DD-PBE0 on HSE06 geometries gives F on O's site in monoclinic ZrO2 (P21/c) (charge 0, spin 1/2, on the O site with 3 Zr at a mean 2.09 Å, about C1 symmetry, nucleus: Zr with 7 O at 2.08 to 2.27 Å, 3.25 Å from the atom with the most spin) (remark: hardly checked against measurements for such a metal; the orbital term is left out, and may be large; the isotropic part lacks core polarization) a b(⁹¹Zr) (axial hf coupling, A∥ = a + 2b) of -6.20 MHz.

DD-PBE0 on HSE06 geometries gives a missing hafnium atom in monoclinic HZO (Pc, monoclinic) (polar orthorhombic phase, Hf and Zr in alternate (001) planes, charge -1, spin 1/2, about C1 symmetry, nucleus: Zr with 7 O at 2.07 to 2.42 Å, 3.26 Å from the atom with the most spin) (remark: the state is in doubt; the isotropic part lacks core polarization) a b(⁹¹Zr) (axial hf coupling, A∥ = a + 2b) of 0.09 MHz.